r2SCAN meta-GGA run on ordered Hf0.75Zr0.25Fe in #123 finished: density of states within about 0.4 eV of the Fermi level = 0.438 states/eV per atom
PBEsol+D3(BJ) run on Bi4Cd3Cu4Mg in #215 finished: density of states within about 0.4 eV of the Fermi level = 0.322 states/eV per atom
HSE06 hybrid DFT run on NbNiPt in #28 finished: density of states within about 0.4 eV of the Fermi level = 0.582 states/eV per atom, spin polarisation near the Fermi level = 12.00 %, largest spin moment on one atom = 0.870 μB
DFT (PBEsol) run on Hf3TiP4 in P-6m2, P-6m2 order with 0% unlike pairs finished: density of states within about 0.4 eV of the Fermi level = 0.302 states/eV per atom, energy relative to the P3m1 order = 1.411 meV/atom
DFT (PBEsol) run on Ge2IrLaMg in #22, atomic ordering with I-4m2 symmetry finished: density of states within about 0.4 eV of the Fermi level = 0.492 states/eV per atom
r2SCAN meta-GGA run on GeHfNi in #62 (remark: doubtful: the average over energy may be far from the value at the Fermi level itself, and can even change the other way) finished: density of states within about 0.4 eV of the Fermi level = 0.350 states/eV per atom
HSE06 hybrid DFT run on CoCu3Nb4Ti4W4 in #215 finished: density of states within about 0.4 eV of the Fermi level = 0.628 states/eV per atom, spin polarisation near the Fermi level = 7.47 %, largest spin moment on one atom = 1.846 μB
DFT (PBEsol) run on C2GeNb in #156 finished: density of states within about 0.4 eV of the Fermi level = 0.332 states/eV per atom
r2SCAN meta-GGA run on Cd5SnSe4Te2 in Pmm2 finished: density of states within about 0.4 eV of the Fermi level = 0.236 states/eV per atom
DFT (PBEsol) run on MoRhTi2 in #123, ordered, space group P4/mmm, 67% unlike pairs (remark: doubtful) finished: density of states within about 0.4 eV of the Fermi level = 0.744 states/eV per atom, energy relative to the Fm-3m order = -2.960 meV/atom
DFT (PBEsol) run on Pt4Si4TiZr2 in #71, uniaxially strained by +1.2% along [010] finished: density of states within about 0.4 eV of the Fermi level = 0.404 states/eV per atom, energy relative to the unstrained cell = 1.619 meV/atom, uniaxial stress, positive in tension = 2.765 GPa
EV93 run on Ag2MnSb2Se6 in #12 finished: density of states within about 0.4 eV of the Fermi level = 0.398 states/eV per atom, spin polarisation near the Fermi level = 39.38 %, largest spin moment on one atom = 4.003 μB
DFT (PBEsol) run on Hf3NbO8 in #65, under uniaxial strain of +2% in the [001] direction, other dimensions fixed (remark: doubtful: a missing or small moment may come from starting with too little spin, or none) finished: density of states within about 0.4 eV of the Fermi level = 0.400 states/eV per atom
LDA+SOC run on Mo3NbSe7Te in #156, under biaxial strain of +2% in the (0001) plane (remark: doubtful: the average over energy may be far from the value at the Fermi level itself, and can even change the other way) finished: density of states within about 0.4 eV of the Fermi level = 0.258 states/eV per atom
WC run on Sr3Ca3Zn2 in Pmm2 finished: density of states within about 0.4 eV of the Fermi level = 0.875 states/eV per atom
DFT-LDA run on Al6Cu5Ni in #65 finished: density of states within about 0.4 eV of the Fermi level = 0.234 states/eV per atom
HSE06 hybrid DFT run on Ge10NbNi2TaTi2 in #139 finished: density of states within about 0.4 eV of the Fermi level = 0.319 states/eV per atom
AM05 run on Au3Ge in #59 finished: density of states within about 0.4 eV of the Fermi level = 0.272 states/eV per atom
r2SCAN meta-GGA run on Pd20AgAu3 in I4/mmm, +2.4% uniaxial strain along [110] finished: density of states within about 0.4 eV of the Fermi level = 1.394 states/eV per atom, energy relative to the unstrained cell = 1.568 meV/atom, uniaxial stress, positive in tension = 1.432 GPa
r2SCAN meta-GGA run on IrO4Ti in #113 finished: density of states within about 0.4 eV of the Fermi level = 0.350 states/eV per atom, energy relative to the I41md order = -11.31 meV/atom
HSE06 hybrid DFT run on Hf3O8Sc5 in #166 finished: density of states within about 0.4 eV of the Fermi level = 0.323 states/eV per atom
HISS run on HfSc2Zn6Zr3 in #107, +2% (001) biaxial strain, out-of-plane dimension fixed finished: density of states within about 0.4 eV of the Fermi level = 0.482 states/eV per atom
DFT (PBEsol) run on Co2Ni3Cu2Al7 in Amm2, -2% biaxial strain in the (010) plane finished: density of states within about 0.4 eV of the Fermi level = 0.379 states/eV per atom, energy relative to the unstrained cell = 11.16 meV/atom, mean in-plane stress, positive in tension = -7.834 GPa
r2SCAN meta-GGA run on InLa4Sn3Zn4 in #6 finished: density of states within about 0.4 eV of the Fermi level = 0.524 states/eV per atom